{"compound": "Ge1 Ir6 Zn5(010) slab", "space_group": "Cmmm", "system": "thickness t = 6.4 Å", "method": "HSEsol", "electron work function [eV]": 5.0}
{"compound": "Ta1 Te8 Zr3", "space_group": "R-3m", "system": "two-dimensional crystal, 2-layer-thick film", "method": "DFT-LDA", "electron work function [eV]": 5.0}
{"compound": "Mo1 Pt1 Se6 V1", "system": "two-dimensional crystal", "method": "DFT (r2SCAN)", "electron work function [eV]": 5.7}
{"compound": "Al4 La1 Sc5(101) slab", "space_group": "P4/mmm", "system": "thickness t = 13.2 Å", "method": "DFT (r2SCAN)", "electron work function [eV]": 3.6}
{"compound": "Ag4 Ni1 Sc5", "system": "slab cut parallel to the (110) plane, approximately 9 Å thick, indexed in the ordered unit cell, with Au on the outermost Ag sites", "method": "DFT (r2SCAN)", "electron work function [eV]": 3.5}
{"compound": "In5 Mg1 Ni6(100) slab", "space_group": "C2/m", "system": "thickness t = 19.6 Å", "method": "EV93", "electron work function [eV]": 3.9}
{"compound": "Ba2 Ir1 O6(110) slab", "space_group": "Fm-3m", "system": "thickness t = 11.4 Å", "method": "DFT (r2SCAN)", "electron work function [eV]": 5.4}
{"compound": "Al3 Sr2 Zn1(010) slab", "space_group": "Cm", "system": "thickness t = 4.7 Å", "method": "DFT (PBEsol)", "electron work function [eV]": 3.2}
{"compound": "Co1 Fe1 Si1(010) slab", "space_group": "Pnma", "system": "thickness t = 3.7 Å", "method": "PBEsol+SOC", "electron work function [eV]": 4.8}
{"compound": "Ag2 Au2 La1(100) slab", "space_group": "I4/mmm", "system": "thickness t = 8.0 Å", "method": "WC", "electron work function [eV]": 3.4}
{"compound": "Al1 Fe3 Ge1(10-11) slab", "space_group": "R-3m", "system": "thickness t = 4.2 Å", "method": "DFT (PBEsol)", "electron work function [eV]": 4.5}
{"compound": "Au2 Sn1 Sr1 Zn1(100) slab", "space_group": "I-4m2", "system": "thickness t = 4.4 Å", "method": "SG4", "electron work function [eV]": 3.5}
{"compound": "Au1 Ni2 Sn4(10-11) slab", "space_group": "R-3m", "system": "thickness t = 3.6 Å", "method": "hybrid DFT (HSE06)", "electron work function [eV]": 4.2}
{"compound": "C1 Mo2 Si1(11-20) slab", "space_group": "P-6m2", "system": "thickness t = 5.9 Å", "method": "DFT (PBEsol)", "electron work function [eV]": 4.1}
{"compound": "Co2 Ni1(110) slab", "space_group": "I4/mmm", "system": "thickness t = 6.9 Å", "method": "DFT (PBEsol)", "electron work function [eV]": 4.8}
{"compound": "Pt1 Zn3(100) slab", "space_group": "I4/mmm", "system": "thickness t = 3.8 Å", "method": "AM05", "electron work function [eV]": 3.2}
{"compound": "Ti4CuZn", "space_group": "P4/mmm", "system": "(110) surface, 10.3 Å film", "method": "DFT (r2SCAN)", "electron work function [eV]": 4.2}
{"compound": "Ca1 Sn6 Sr1(10-11) slab", "space_group": "R-3m", "system": "thickness t = 11.5 Å", "method": "WC", "electron work function [eV]": 3.4}
{"compound": "ScSbTe", "space_group": "Pnma", "system": "(010) surface, 8.1 Å film", "method": "DFT (PBEsol)", "electron work function [eV]": 4.5}
{"compound": "Sc2ZrN3", "space_group": "P-3m1", "system": "(11-20) surface, 9.5 Å film", "method": "HSE12s", "electron work function [eV]": 2.2}
{"compound": "Co2Ge3", "space_group": "C2/c", "system": "(010) surface, 9.9 Å film", "method": "BEEF-vdW", "electron work function [eV]": 4.7}
{"compound": "ZrSi2-type HfGe2(100) slab", "system": "thickness t = 9.5 Å", "method": "r2SCAN+SOC", "remark": "doubtful: the cell's symmetry or starting geometry may have kept it from a lower structure", "electron work function [eV]": 4.6}
{"compound": "CrPd4", "space_group": "I4/m", "system": "(001) surface, 5.8 Å film", "method": "MS1", "remark": "not the ground state", "electron work function [eV]": 4.7}
{"compound": "Mg1 Rh5 Ta4(110) slab", "space_group": "P4/mmm", "system": "thickness t = 8.2 Å", "method": "DFT (PBEsol)", "electron work function [eV]": 4.6}
{"compound": "Nb5 Ta2(10-11) slab", "space_group": "R-3m", "system": "thickness t = 7.9 Å", "method": "mBEEF", "electron work function [eV]": 3.8}
{"compound": "Rh5Cu", "space_group": "C2/m", "system": "(010) surface, 3.8 Å film", "method": "HISS", "electron work function [eV]": 5.1}
{"compound": "Ba1 P1 Ru1 Zn1(100) slab", "space_group": "P4/nmm", "system": "thickness t = 7.9 Å", "method": "BEEF-vdW", "electron work function [eV]": 3.1}
{"compound": "Ti4TaRu5", "space_group": "P4/mmm", "system": "(110) surface, 8.7 Å film", "method": "vdW-DF3-opt2", "electron work function [eV]": 4.8}
{"compound": "Au1 Fe1 Pt2(11-20) slab", "space_group": "R-3m", "system": "thickness t = 6.9 Å", "method": "r2SCAN+rVV10", "electron work function [eV]": 4.9}
{"compound": "Co1 Ru1 Ta1 Zn1(110) slab", "space_group": "F-43m", "system": "thickness t = 12.7 Å", "method": "hybrid DFT (HSE06)", "electron work function [eV]": 4.5}
{"compound": "Al6 Ta1", "system": "slab cut parallel to the (101) plane, approx. thickness: 8 Å, orientation: {771} (parent cubic basis)", "method": "DFT (r2SCAN)", "electron work function [eV]": 4.0}
{"compound": "Cu5 Ni1(010) slab", "space_group": "Amm2", "system": "thickness t = 7.5 Å", "method": "r2SCAN+rVV10", "electron work function [eV]": 4.4}